yttrium-doped wurtzite AlN (8.33% of cation sites), (0001) film at +3% biaxial strain, one quasi-random Al44Y4N48 cell | r2SCAN+rVV10 (remark: not checked against measurements) | longitudinal sound speed along c at open circuit 9.62 km/s
wurtzite GaN with Mg on 8.33% of the cation sites and Si on 8.33% of the cation sites, (0001) film at 0% biaxial strain, one quasi-random Ga40Mg4Si4N48 cell | LDA (remark: not checked against measurements) | longitudinal sound speed along c at open circuit 8.23 km/s
wurtzite AlN with 12.5% In and 12.5% Gd on the cation sublattice, stress-free, one quasi-random Al36In6Gd6N48 cell | LDA | longitudinal sound speed along c at open circuit 8.04 km/s
wurtzite AlN with 12.5% B and 12.5% Y on the cation sublattice, stress-free, one quasi-random Al36B6Y6N48 cell | r2SCAN+rVV10 | longitudinal sound speed along c at open circuit 9.20 km/s
wurtzite AlN with 8.33% Ca and 8.33% Si on the cation sublattice, (0001) film at -3% biaxial strain, one quasi-random Al40Ca4Si4N48 cell | PBEsol (remark: not checked against measurements) | longitudinal sound speed along c at open circuit 10.79 km/s
indium-doped wurtzite Al₀.₈₃Sc₀.₁₇N (12.5% of cation sites), stress-free, one quasi-random Al34Sc8In6N48 cell | HSE06 | longitudinal sound speed along c at open circuit 8.87 km/s
wurtzite AlN with 8.33% Ga and 8.33% Gd on the cation sublattice, stress-free, one quasi-random Al40Ga4Gd4N48 cell | LDA | longitudinal sound speed along c at open circuit 9.15 km/s
yttrium-doped wurtzite GaN (33.3% of cation sites), (0001) film at +3% biaxial strain, one quasi-random Ga32Y16N48 cell | r2SCAN (remark: not checked against measurements) | longitudinal sound speed along c at open circuit 6.45 km/s
wurtzite ZnO with 4.17% Li and 4.17% Sc on the cation sublattice, stress-free, one quasi-random Zn44Li2Sc2O48 cell | r2SCAN+rVV10 (remark: not checked against measurements) | longitudinal sound speed along c at open circuit 6.34 km/s
wurtzite Al0.67Sc0.33N with Mg on 2.08% of the cation sites and O on 2.08% of the anion sites, stress-free, one quasi-random Al31Sc16MgN47O cell | r2SCAN+rVV10 | longitudinal sound speed along c at open circuit 8.75 km/s
lanthanum-doped wurtzite GaN (16.7% of cation sites), stress-free, one quasi-random Ga40La8N48 cell | PBEsol (remark: not checked against measurements) | longitudinal sound speed along c at open circuit 6.65 km/s
wurtzite GaN with 8.33% Zn and 8.33% Sn on the cation sublattice, stress-free, one quasi-random Ga40Zn4Sn4N48 cell | r2SCAN (remark: not checked against measurements) | longitudinal sound speed along c at open circuit 7.71 km/s
wurtzite GaN with 16.7% Ca and 8.33% Ta on the cation sublattice, stress-free, one quasi-random Ga36Ca8Ta4N48 cell | LDA (remark: not checked against measurements) | longitudinal sound speed along c at open circuit 6.61 km/s
lutetium-doped wurtzite GaN (41.7% of cation sites), stress-free, one quasi-random Ga28Lu20N48 cell | PBEsol (remark: not checked against measurements) | longitudinal sound speed along c at open circuit 5.19 km/s
indium-doped wurtzite AlN (8.33% of cation sites), (0001) film at -2% biaxial strain, one quasi-random Al44In4N48 cell | r2SCAN (remark: not checked against measurements) | longitudinal sound speed along c at open circuit 10.71 km/s
wurtzite AlN with Sb on 25% of the cation sites, stress-free, one quasi-random Al36Sb12N48 cell | LDA | longitudinal sound speed along c at open circuit 7.96 km/s